Simulation summary

[r²SCAN] amorphous InGaZnO4 of low density (5.24 g/cm³), O atom (bonded to 1 In, 1 Ga and 1 Zn; 3.44 Å from the defect) at an O vacancy holding one H (charge +1; as H on metal; the missing O was bonded to 2 Ga and 2 Zn; nearest metals Ga at 1.8 Å, Ga at 1.9 Å, Zn at 2.6 Å, Zn at 3.3 Å and Zn at 3.6 Å) (remark: not checked against measurements; a learned potential made the glass; without the cell's charged background, about 0.2 eV higher per unit of positive charge; with the core hole its sign may differ): initial-state O 1s core-level shift (CLS) from the mean O binding energy in the defect-free film = -0.23 eV, initial-state contribution to the O 1s binding energy shift, referenced to the same atom with no defect present = 0.06 eV